ωB97M-V//r2SCAN+rVV10 predicts that the reaction [C6H6N]* + Ru(tmm)(CO)3 → [C6H6N]Ru(tmm)(CO)2* + CO (Ru(tmm)(CO)3 = tricarbonyl(trimethylenemethane)ruthenium) at a full inhibitor layer of aniline (bound by aniline → C6H6N* + H*; 1.4 per nm²) on dried amorphous SiO2, with strained, exposed Si and 1.4 free OH per nm² (1.45 nm² cell) (remark: not checked against measurements; an unconfirmed saddle; one patch of a glass that a learned potential made; the slab has a lower form) has an E_TS − E(separated reactants) of 1.00 eV and an activation barrier from the adsorbed state of 1.71 eV.